First-principles data

Crystal & Case & Method & Remark & Result \\
\hline
dissociation of NH₂NH* into NH₂* and NH* on Mo/N-terminated β-Mo₂N(001) & - & optB88-vdW//rev-vdW-DF2 & not checked against measurements & Δ_rE for separately adsorbed species -1.86 eV \\
reaction Al(CH3)3F* → Al(CH3)3* + F* on Al-terminated RuAl(100) precovered with 16.7 F per nm² & supercell area of 1.07 nm² & optB88-vdW//rev-vdW-DF2 & this method puts whole depositions too far uphill; the surface itself rearranges; an adsorbed state may be short-lived; the search may have missed a lower arrangement of the layer & Δ_rE for separately adsorbed species 0.06 eV \\
bare C54-TiSi2(001) & reaction MoO2Cl2 → MoOCl2* + O* at a full inhibitor layer of pyridine (bound by pyridine → C5H4N* + H*; 3.8 per nm²), 1.57 nm² cell & r2SCAN+rVV10 & not checked against measurements; the slab has a lower form & reaction energy before product desorption, relative to the separated reactants -2.28 eV \\
bare Ru(0001) & reaction benzotriazole → C6H5N3* (with its ring open), 1.01 nm² cell & r2SCAN+rVV10 & not checked against measurements & energy of the adsorbed products relative to the separated reactants, with surface annealing -4.64 eV \\
dissociation of Ti(CH₃CH(CH₂)CH₃)Cl₃* into Ti(CH₃C(CH₂)CH₃)Cl₃* and H* on Al-terminated Al₃Ti(110) & - & r2SCAN+rVV10//rev-vdW-DF2 & this method puts whole depositions too far uphill & Δ_rE for separately adsorbed species 0.47 eV \\
β-Si₃N₄(0001) surface terminated with 6.0 OH nm⁻² and 6.0 NH nm⁻² & reaction O-H* + HfCp(NMe2)3 → O-Hf(C5H5)(NMe2)2* + HNMe2 (HfCp(NMe2)3 = (cyclopentadienyl)tris(dimethylamido)hafnium), surface cell area 1.50 nm² & rev-vdW-DF2//r2SCAN+rVV10 & not checked against measurements; the slab has a lower form & reaction energy to the fully separated products, referenced to the separated reactants -1.39 eV \\
splitting of chemisorbed W(OH) into adsorbed WO and a hydrogen adatom on Si-terminated WSi₂(112) with the tetragonal structure & - & RPBE//rev-vdW-DF2 & this method puts whole depositions too far uphill & Δ_rE for separately adsorbed species -0.50 eV \\
Ti(CH₃)₂* + H* → Ti(CH₃)* + CH₄* on the Si-terminated TiSi(210) surface (b < c < a) & - & RPBE//rev-vdW-DF2 & this method puts whole depositions too far uphill & Δ_rE for separately adsorbed species 0.17 eV \\
clean TiN(100) surface & reaction [C2H5O]* + Mo(PhEt)2 → [C2H5O]Mo(PhEt)* + PhEt (Mo(PhEt)2 = bis(ethylbenzene)molybdenum) at a full inhibitor layer of ethanol (bound by EtOH → C2H5O* + ½ H2; 6.7 per nm²), less one molecule per cell,, surface cell area 1.78 nm² & rev-vdW-DF2//r2SCAN+rVV10 & not checked against measurements; the separated products may be too high & reaction energy to the fully separated products, referenced to the separated reactants 1.66 eV \\
the reaction Ta(NH)Cl3* → Ta(NH)Cl2* + Cl* on N-terminated ε-TaN(10-11) & - & rev-vdW-DF2 & this method puts whole depositions too far uphill & Δ_rE for separately adsorbed species -0.96 eV \\
dissociation of adsorbed BH₂Cl into adsorbed BH₂ and Cl on Rh(111) & - & optB88-vdW//rev-vdW-DF2 & not checked against measurements & Δ_rE for separately adsorbed species -0.40 eV \\
splitting of adsorbed CH₂NH into adsorbed CH₂N and one hydrogen adatom on the silicon-terminated (210) face of HfSi (axis lengths b < c < a) & - & r2SCAN+rVV10//rev-vdW-DF2 & not checked against measurements & Δ_rE for separately adsorbed species -0.19 eV \\
hydroxylated m-HfO₂(-111) with 2.3 terminal and 2.3 bridging OH groups per nm² & reaction O-H* + (O)2Hf(C5H5)(NMe2)* → (O)3Hf(C5H5)* + HNMe2 (later ligand exchange; following O-H* + HfCp(NMe2)3 → O-Hf(C5H5)(NMe2)2* + HNMe2 and then O-H* + O-Hf(C5H5)(NMe2)2* → (O)2Hf(C5H5)(NMe2)* + HNMe2; the grafted Hf is bonded to three O of the surface), 1.31 nm² supercell & RPBE//r2SCAN+rVV10 & not checked against measurements & reaction energy with products at infinite separation -0.09 eV; reaction energy with products still adsorbed -0.21 eV; desorption energy E_des (gaseous product) 0.12 eV \\
otherwise clean GaN(10-10) surface & reaction NH2* → NH* + H* (decomposition of an adsorbed fragment; the group's H moves to a surface N atom that is three or more bonds from its site, and its N atom bonds to a surface Ga atom that is two bonds from its site) at two bonded surface atoms (Ga-NH2 and N-H), 1.32 nm² supercell & ωB97M-V//r2SCAN+rVV10 & not checked against measurements & net energy change on reaction, ΔE 0.36 eV \\
pristine bixbyite In₂O₃(111) & etch step HF(g) → F (on 2 In) + H (on 1 O) (HF splitting its H-F bond, starting over In and O), cell area 1.78 nm² & HSE06-D3(BJ)//r2SCAN+rVV10 & not checked against measurements & reaction energy from separated reactants to product -1.96 eV \\
surface step SiCl₂I₂(ads) → SiCl₂I(ads) + I(ads) on CsCl-structured RuSi(110) with mixed Ru/Si termination & - & RPBE//rev-vdW-DF2 & not checked against measurements & Δ_rE for separately adsorbed species -1.63 eV \\